Crystal	Symmetry	System	Method	Thermopower at room temperature for a doping level of 1e+18 cm⁻³ [μV K⁻¹]	Thermopower at room temperature for a doping level of 1e+19 cm⁻³ [μV K⁻¹]	Thermopower at room temperature for a doping level of 1e+20 cm⁻³ [μV K⁻¹]	Thermopower at room temperature for a doping level of 1e+21 cm⁻³ [μV K⁻¹]
rhombohedral BKO2	R-3c	hole transport	HSE06 with spin–orbit coupling	653	455	261	94
orthorhombic O12Sc2W3	-	negative charge carriers (e⁻)	HSE	-608	-410	-215	-60
cubic perovskite CdF3K	-	hole transport	HSE06 with spin–orbit coupling	693	494	296	102
orthorhombic InLaO3	-	hole transport	r2SCAN with spin–orbit coupling	577	381	206	122